DFT results

DFT-LDA gives a neutral Ga-on-Sc antisite (GaSc) (site 1 of 2) in yttrium scandium gallium nitride (Y₃Sc₂GaN₆) (space group P3m1, No. 156) (36-atom supercell, referenced to the pure elements) (remark: doubtful: it includes the strain energy of another functional's geometry) a formation energy of 4.6 eV. PBE+D3(BJ) gives a neutral missing Te atom (VTe) (site 1 of 2) in ordered In₀.₂₅Ga₀.₇₅Te₀.₅Se₀.₅ (space group P3m1, No. 156) (32-atom supercell, referenced to the pure elements) a formation energy of 2.5 eV. DFT (PBE) gives a neutral Pd vacancy in PdNiAs (space group P31m) (27-atom cell, from the pure elements) a formation energy of 0.3 eV. DFT (PBE) predicts that a neutral missing O atom (VO) (site 2 of 3) in beta-Y₂Si₂O₇ (space group C2/m, No. 12) (33-atom supercell, referenced to the pure elements) has a formation energy of 5.6 eV. r2SCAN meta-GGA gives neutral F at an interstitial site (Fᵢ) in indium scandium zinc oxide (InScZnO₄) (space group R3m, No. 160) (28-atom supercell, referenced to the pure elements) a formation energy of -1.0 eV. DFT (PBE) predicts that a neutral missing In atom (VIn) (site 2 of 2) in indium aluminum antimonide (In₂AlSb₃) (space group P3m1, No. 156) (24-atom supercell, referenced to the pure elements) (remark: doubtful: it includes the strain energy of another functional's geometry) has a formation energy of 1.4 eV. r2SCAN meta-GGA predicts that a neutral Al-on-P antisite (AlP) (site 5 of 6) in gallium aluminum phosphide (GaAl₅P₆) (space group P3m1, No. 156) (36-atom supercell, referenced to the pure elements) (remark: doubtful: it includes the strain energy of another functional's geometry) has a formation energy of 3.7 eV. DFT-LDA gives a neutral Te-on-Bi antisite in SnBiSbTe4 (space group R3m) (28-atom cell, from the pure elements) (remark: doubtful: it includes the strain energy of another functional's geometry) a formation energy of 1.2 eV. DFT-LDA predicts that a neutral Si vacancy (site 2 of 6) in Pt3Ni5Si8 (space group Cm) (32-atom cell, from the pure elements) (remark: doubtful: it includes the strain energy of another functional's geometry) has a formation energy of 2.4 eV. MACE-MPA-0+D3(BJ) (machine-learned potential) gives a neutral missing Sc atom (VSc) (site 2 of 2) in ordered ScTa₀.₅Nb₀.₅O₄ (space group P2, No. 3) (24-atom supercell, referenced to the pure elements) a formation energy of 14.2 eV. SevenNet-l3i5 (machine-learned potential) gives a neutral missing W atom (VW) in tantalum tungsten molybdenum sulfide (TaW₂MoS₈) (space group P6̄m2, No. 187) (36-atom supercell, referenced to the pure elements) (remark: doubtful: it includes the strain energy of another functional's geometry) a formation energy of 4.1 eV. SevenNet-0 (machine-learned potential) predicts that a neutral Mg-on-Hg antisite (MgHg) in Mg₂HgSeTe₂ (space group I4̄m2, No. 119) ((001) biaxial strain ε = +2.4% (indexed on the ordered crystal's axes), 30 atoms per cell, elemental reference states) has a formation energy of -1.5 eV. r2SCAN meta-GGA gives a neutral O interstitial in MgO (space group F-43m) (32-atom cell, O-rich) a formation energy of 1.5 eV. PET-OMat-S+D3(BJ) (machine-learned potential) predicts that a neutral In self-interstitial (Inᵢ) in indium gallium nitride (In₂GaN₃) (space group P3m1, No. 156) (36-atom supercell, referenced to the pure elements) has a formation energy of 4.4 eV. MACE-MPA-0 (machine-learned potential) predicts that a neutral Al-on-Ga antisite (AlGa) in ordered Sc₀.₂₅Ga₀.₂₅Al₀.₅N (space group P3m1, No. 156) (32-atom supercell, referenced to the pure elements) has a formation energy of -1.8 eV. DFT (PBE) predicts that a neutral missing Te atom (VTe) in ordered MgSe₀.₇₅Te₀.₂₅ (space group P3m1, No. 156) (32-atom supercell, referenced to the pure elements) (remark: doubtful: it includes the strain energy of another functional's geometry) has a formation energy of 2.7 eV. DFT-LDA predicts that neutral H at an interstitial site (Hᵢ) in InPS₄ (space group I4̄, No. 82) (30-atom supercell, referenced to the pure elements) (remark: doubtful: it includes the strain energy of another functional's geometry) has a formation energy of 1.1 eV. DFT (PBEsol) predicts that a neutral missing N atom (VN) (next to 1 Ge and 2 Si) in ordered Ge₁.₅Si₁.₅N₄ (space group R3, No. 146) (28-atom supercell, referenced to the pure elements) (remark: doubtful: it includes the strain energy of another functional's geometry) has a formation energy of 4.0 eV. PET-OMat-S (machine-learned potential) predicts that a neutral missing Mn atom (VMn) (site 3 of 3) in cesium manganese chloride (CsMnCl₃) (space group R3m, No. 160) (30-atom supercell, referenced to the pure elements) has a formation energy of 2.4 eV. MACE-MPA-0 (machine-learned potential) predicts that a neutral missing Ru atom (VRu) in ruthenium oxide (RuO₂) (space group P4₂/mnm, No. 136) (24-site supercell, μ_Ru at the Ru-rich limit) has a formation energy of 3.0 eV. DFT (PBEsol) gives a neutral missing In atom (VIn) in ordered In₀.₅Ga₀.₅P (space group P3m1, No. 156) (36-atom supercell, referenced to the pure elements) a formation energy of 3.6 eV. rev-vdW-DF2 gives a neutral Ge-on-C antisite (GeC) (site 3 of 4) in ordered Si₂.₅Ge₀.₅C₂ (space group Cm, No. 8) (30-atom supercell, referenced to the pure elements) (remark: doubtful: it includes the strain energy of another functional's geometry) a formation energy of 3.4 eV. r2SCAN meta-GGA predicts that a neutral missing Ir atom (VIr) in lanthanum iridium silicide (LaIrSi₃) (space group I4mm, No. 107) (45-atom supercell, referenced to the pure elements) has a formation energy of 4.0 eV. DFT (PBEsol) gives a neutral Ga vacancy in ScInGaN3 (space group Imm2) (under -2.4% of biaxial strain in the (001) plane ({001} on the underlying tetragonal axes), 30-atom cell, from the pure elements) a formation energy of 7.5 eV.